Simulation summary

rutile SnO2 (space group P42/mnm), P on Sn's site by HSE06 hybrid DFT -> distance between P and its nearest neighbor O in the +1 charge state 1.77 Å, displacement of P from the lattice site in charge state +1 0.00 Å